AlAs (F-43m) with Zn replacing 3.12% of the Al atoms (6.8×10²⁰ cm⁻³), regularly spaced neutral dopants, constrained to the pristine r2SCAN cell, no SO coupling / TASK on r2SCAN geometries (remark: the same calculation in HSE06 missed its lab check) / optical effective mass of the holes: 0.561 m_e / unscreened plasma energy: 1.30 eV
F-43m BAs with [C_As] = 2.3×10²¹ cm⁻³ (6.25% of As sites), regularly spaced neutral dopants, constrained to the pristine r2SCAN cell, no SO coupling / LAK on r2SCAN geometries (remark: the same calculation in HSE06 missed its lab check) / optical effective mass of the holes: 0.397 m_e / unscreened plasma energy: 2.81 eV